When MnSF (#156) is calculated with r²SCAN+rVV10 (remark: not the ground state; without LO-TO splitting), the highest phonon wavenumber at q = 0 (without LO–TO splitting) is 332 cm⁻¹. When BiCuNa$_2$ (#63) is calculated with HSE06 (remark: without LO-TO splitting), the highest phonon wavenumber at q = 0 (without LO–TO splitting) is 216 cm⁻¹.